Calculated properties

Within HSEsol, Mg2Cd3S4Se (Imm2) (+1.5% biaxial strain in (001), no Poisson relaxation) is found to have a calculated VBM–CBM gap of 2.4 eV.